formula	system	functional	remark	height difference h between the uppermost and lowermost atomic planes [Å]	middle anion height relative to the mean metal height, up positive [Å]	out-of-plane 2D polarization (positive upward) [pC/m]	electrostatic potential difference (top vacuum minus bottom vacuum) [V]
Ga₂Se₂Te quintuple layer of α-In₂Se₃ type (Se-Ga-Te-Ga-Se from the top)	relaxed from a polar start, fourfold metal below and sixfold above	LDA	not checked against measurements; rough, as the gap is nearly or fully closed; the polar form is unstable; another form is lower than the polar one	6.69	0.349	-7.64	-0.862